BEEF-vdW run on lithium azide (LiN3) [R-3m], C substituting for N (1-fold site), 1 of 24 replaced finished: substitution energy = 2.44 eV
DFT (PBEsol) run on La2Cr4SiGe3C2 [I4mm] finished: formation energy = -0.45 eV per atom
DFT (r2SCAN) run on MnFePd3Ni3 [P4mm], neutral Fe-on-Ni antisite (next to 2 Fe, 2 Mn, 6 Ni and 2 Pd), 32-atom cell, from the pure elements finished: formation energy = 0.19 eV
N12 run on MgLa2Cu4Si3 [C222], Zn substituting for Si (5-fold site), 1 of 9 replaced finished: near-Fermi-level density of states (DOS, window half-width ≈ 0.4 eV) = 0.481 states/eV per atom
DFT (PBEsol) run on Pd3Ni2 [C2/c], neutral vacant Pd site (next to 6 Ni and 6 Pd), periodic cell with 30 atoms finished: near-Fermi-level density of states (DOS, window half-width ≈ 0.4 eV) = 1.485 states/eV per atom, degree of spin polarisation around EF = -53.76 %, total spin moment per cell = 14.9 μB, highest spin moment of any atom = 0.881 μB
DFT (r2SCAN) run on melilite-type Ca2CoSi2O7, In substituting for Co, 1 of 4 replaced finished: total spin moment per cell = 10 μB, highest spin moment of any atom = 2.542 μB
hybrid DFT (HSE06) run on ordered Zn0.25Cd0.75GeN2 [P1] finished: ΔH_mix relative to ZnGeN2 (Pna21) and CdGeN2 (Pna21) = 14.71 meV per atom
DFT (LDA) run on V7Mo2 [C2/m], (100) surface, 9.0 Å thin film finished: near-Fermi-level density of states (DOS, window half-width ≈ 0.2 eV) = 1.233 states/eV per atom
DFT (r2SCAN) run on Ag2Au2GeSb3 [P4/mmm] (remark: doubtful: the cell and its end members may not have kept one structure) finished: ΔH_mix relative to Au4GeSb3 (Pm-3m) and Ag4GeSb3 (Pm-3m) = 5.436 meV per atom
DFT (r2SCAN) run on ZnSiO3 [Pnc2], (010) surface, 10.8 Å film finished: electron affinity (EA) = 3.55 eV
hybrid DFT (HSE06) run on LaScO3 [P21/m], neutral La-on-Sc antisite, 30-atom cell, from the pure elements finished: formation energy = 1.55 eV
DFT (PBEsol) run on Ru2Co5Ni3 [P3m1] finished: formation energy = 0.10 eV per atom
BEEF-vdW run on La3Pt9AlB2 [P-3m1], Sr substituting for La (6-fold site), 1 of 6 replaced (remark: doubtful: it includes the strain energy of another functional's geometry) finished: substitution energy = 0.73 eV
vdW-DF-C09 run on ordered Rb0.5K0.5PbI3 [R3], Te substituting for I (site 1 of 2), 1 of 18 replaced finished: total spin moment per cell = 1 μB, highest spin moment of any atom = 0.817 μB
DFT (r2SCAN) run on honeycomb layered Na3SbCo2O6, (010) surface, 9.1 Å thin film finished: average nearest-neighbor distance = 2.088 Å, slab thickness d between the centres of the outermost atoms = 8.044 Å, minimum interatomic distance = 1.969 Å
PBEsol+DMFT run on paratellurite (tellurium dioxide), Mo substituting for Te, 25% Mo doping finished: maximum PM-phase persistent d-shell moment = 1.794 μB, largest unscreened (instantaneous) d-shell local moment = 2.137 μB
rev-vdW-DF2 run on Hf2ZrN2 [R3m], H substituting for N (next to 3 Hf and 3 Zr), 1 of 14 replaced (remark: doubtful: it includes the strain energy of another functional's geometry) finished: substitution energy = 3.64 eV
DFT (r2SCAN) run on Pt7Au2 [P-31m] finished: theoretical Eg = 0.00 eV
DFT (PBEsol) run on Hf3In4 [P4/mbm] finished: V/N = 22.6 Å^3/atom
DFT (PBEsol) run on La2Hf [Immm] finished: V/N = 28.4 Å^3/atom
LAK run on chalcopyrite silver gallium telluride finished: theoretical maximum bandgap in the neighbourhood of the Fermi energy = 0.951 eV, theoretical HOMO-LUMO energy gap ΔEHL = 0.951 eV [measured: band gap = 1.32 eV (chalcopyrite, 298 K, direct)]
DFT (PBEsol) run on YScIn2N4 [P4mm], (110) surface, 9.4 Å thin film finished: surface energy γ = 0.93 J/m^2
DFT (PBEsol) run on CoNi3B4 [Cm] finished: formation energy = -0.34 eV per atom
DFT (r2SCAN) run on AlB2-type hafnium diboride, Al substituting for Hf, 25% Al doping finished: near-Fermi-level density of states (DOS, window half-width ≈ 0.4 eV) = 0.109 states/eV per atom